Ag2SiSe3 (Cc), at 3 GPa by LDA → theoretical min. direct gap 1.199 eV
hexagonal FeNbAs (#189) by SevenNet-0 (machine-learned potential) (remark: not the ground state) → volume 14.3 Å³/atom